[harmonic transition-state theory on rev-vdW-DF2] the reaction SiF2* → SiF* + F* on Ru(0001) (remark: this method missed its lab check on barriers): log10(kf/s⁻¹) at 200 °C = 2.5, log10(kf/s⁻¹) at 300 °C = 4.3, log10(kf/s⁻¹) at 400 °C = 5.5, log10 of the site-normalized backward rate constant in s⁻¹ at unit coverages, 300 °C = 9.2, log10 of the reaction probability per gas-surface collision at 300 °C = 0.0